First-principles data

compound, symmetry, functional, result
tetragonal Cs2HgO2, I4/mmm, r2SCAN+rVV10, pressure coefficient of the mean refractive index 21.04 10⁻³ per GPa; maximum stress-optic coefficient 27.56 per TPa; maximum M2 (longitudinal acoustic mode) 31.44 10⁻¹⁵ s³/kg; highest value of the Brillouin figure n⁷p²/(ρv) 284 10⁻⁹ m² s/kg
orthorhombic MgNa2O2, Pnma, r²SCAN, pressure coefficient of the mean refractive index -2.24 10⁻³ per GPa; maximum stress-optic coefficient 2.67 per TPa; maximum M2 (longitudinal acoustic mode) 0.77 10⁻¹⁵ s³/kg; highest value of the Brillouin figure n⁷p²/(ρv) 15.7 10⁻⁹ m² s/kg
KCaSb, P4/nmm, r2SCAN+rVV10, pressure coefficient of the mean refractive index -0.11 10⁻³ per GPa; maximum stress-optic coefficient 27.76 per TPa; maximum M2 (longitudinal acoustic mode) 7.90 10⁻¹⁵ s³/kg; highest value of the Brillouin figure n⁷p²/(ρv) 79.0 10⁻⁹ m² s/kg
cubic CsIO3, I-43m, r2SCAN+rVV10, pressure coefficient of the mean refractive index 38.94 10⁻³ per GPa; maximum stress-optic coefficient 42.1 per TPa; maximum M2 (longitudinal acoustic mode) 101.86 10⁻¹⁵ s³/kg; highest value of the Brillouin figure n⁷p²/(ρv) 804.1 10⁻⁹ m² s/kg
sphalerite TeZn, -, r2SCAN+rVV10, pressure coefficient of the mean refractive index -3.71 10⁻³ per GPa; maximum stress-optic coefficient 32.36 per TPa; maximum M2 (longitudinal acoustic mode) 11.88 10⁻¹⁵ s³/kg; highest value of the Brillouin figure n⁷p²/(ρv) 36.0 10⁻⁹ m² s/kg
trigonal Au3CsS2, P-3m1, r2SCAN+rVV10, pressure coefficient of the mean refractive index 95.66 10⁻³ per GPa; maximum stress-optic coefficient 121.9 per TPa; maximum M2 (longitudinal acoustic mode) 626.9 10⁻¹⁵ s³/kg; highest value of the Brillouin figure n⁷p²/(ρv) 2347.4 10⁻⁹ m² s/kg
trigonal Ba2H3I, P-3m1, r²SCAN, pressure coefficient of the mean refractive index 21.04 10⁻³ per GPa; maximum stress-optic coefficient 17.89 per TPa; maximum M2 (longitudinal acoustic mode) 19.9 10⁻¹⁵ s³/kg
trigonal Cs2I3Tl, P-3m1, r²SCAN, pressure coefficient of the mean refractive index 56.42 10⁻³ per GPa; maximum stress-optic coefficient 97.39 per TPa; maximum M2 (longitudinal acoustic mode) 125 10⁻¹⁵ s³/kg
sulvanite-type Cu3Se4Ta, P-43m, r2SCAN+rVV10, pressure coefficient of the mean refractive index 36.52 10⁻³ per GPa; maximum stress-optic coefficient 19.04 per TPa; maximum M2 (longitudinal acoustic mode) 54.8 10⁻¹⁵ s³/kg; highest value of the Brillouin figure n⁷p²/(ρv) 1562 10⁻⁹ m² s/kg
orthorhombic HNaSe, Pmn21, r²SCAN, pressure coefficient of the mean refractive index 29.66 10⁻³ per GPa; maximum stress-optic coefficient 48.96 per TPa; maximum M2 (longitudinal acoustic mode) 104.5 10⁻¹⁵ s³/kg
tetragonal H4K2Mg, I4/mmm, r²SCAN, pressure coefficient of the mean refractive index 7.05 10⁻³ per GPa; maximum stress-optic coefficient 9.04 per TPa; maximum M2 (longitudinal acoustic mode) 1.43 10⁻¹⁵ s³/kg; highest value of the Brillouin figure n⁷p²/(ρv) 76.8 10⁻⁹ m² s/kg
monoclinic Cs2H4Mg, C2/m, r2SCAN+rVV10, pressure coefficient of the mean refractive index 42.28 10⁻³ per GPa; maximum stress-optic coefficient 17.3 per TPa; maximum M2 (longitudinal acoustic mode) 44.83 10⁻¹⁵ s³/kg; highest value of the Brillouin figure n⁷p²/(ρv) 385.9 10⁻⁹ m² s/kg
rhombohedral CaI3K, R-3, r2SCAN+rVV10, pressure coefficient of the mean refractive index 37.19 10⁻³ per GPa; maximum stress-optic coefficient 17.83 per TPa; maximum M2 (longitudinal acoustic mode) 53.5 10⁻¹⁵ s³/kg; highest value of the Brillouin figure n⁷p²/(ρv) 309.9 10⁻⁹ m² s/kg
monoclinic O6RbTe2Tl3, P21, r2SCAN+rVV10, pressure coefficient of the mean refractive index 54.11 10⁻³ per GPa; maximum stress-optic coefficient 61.8 per TPa; maximum M2 (longitudinal acoustic mode) 181.5 10⁻¹⁵ s³/kg; highest value of the Brillouin figure n⁷p²/(ρv) 1013.6 10⁻⁹ m² s/kg
Rb2(NO2)Br, Amm2, r2SCAN+rVV10, pressure coefficient of the mean refractive index 19.81 10⁻³ per GPa; maximum stress-optic coefficient 8.7 per TPa; maximum M2 (longitudinal acoustic mode) 11.28 10⁻¹⁵ s³/kg; highest value of the Brillouin figure n⁷p²/(ρv) 152.7 10⁻⁹ m² s/kg
orthorhombic AuCs2F, Pmmm, r2SCAN+rVV10, pressure coefficient of the mean refractive index 46.94 10⁻³ per GPa; maximum stress-optic coefficient 44.15 per TPa; maximum M2 (longitudinal acoustic mode) 141.2 10⁻¹⁵ s³/kg; highest value of the Brillouin figure n⁷p²/(ρv) 481.2 10⁻⁹ m² s/kg